low-density amorphous structure of InGaZnO₄ at 5.53 grams per cubic centimetre, Zn atom (bonded to 4 O; 3.67 Å from the defect) at an O vacancy holding one H (charge -1; as H on metal; the missing O was bonded to 3 In and 1 Zn; nearest metals In at 1.7 Å, Zn at 2.0 Å, In at 2.5 Å, In at 2.7 Å and In at 2.8 Å); LAK on r2SCAN geometries (remark: such values missed their lab check; a learned potential made the glass; it may ionize in a larger cell; metals trap two of the electrons, and in HSE06 such forms are almost never as stable as charge +1); ⁶⁷Zn quadrupole coupling constant (C_Q) 23.9 MHz